First-principles data

At the r2SCAN meta-GGA level, a (110) film of ordered MgZr₀.₅Ti₀.₅ (thickness of about 8 Å, with substitution of the outermost Mg by Li) (remark: doubtful: the cells may be in different spin or electronic states, so their differences needn't come from the stated change) shows a density of states within about 0.2 eV of the Fermi level of 0.848 states/eV per atom.
According to r2SCAN meta-GGA, Al₃NiCoRh (space group P4mm, #99) (remark: doubtful: it includes the strain energy of another functional's geometry) has a formation energy of -0.80 eV/atom.